| Crystal | Space group | Case | Functional | Result |
|---|---|---|---|---|
| AsP3 | R3m, no. 160 | - | r²SCAN+D3(BJ) | DOS within ~0.2 eV of E_F 0.166 states/eV per atom; average electron speed at the Fermi level 6.600 10⁵ m/s |
| ScNbMnFe | P42/mmc, no. 131 | - | AM05 | DOS within ~0.2 eV of E_F 0.957 states/eV per atom; spin polarisation near the Fermi level -38.39 %; highest spin moment of any atom 0.396 Bohr magnetons |
| In2SiSTe2 | P3m1, no. 156 | - | HSE06 | DOS within ~0.2 eV of E_F 0.156 states/eV per atom |
| Ru7Ag | Fmm2, no. 42 | in the Co7Ag lattice | PBEsol | DOS within ~0.2 eV of E_F 0.815 states/eV per atom |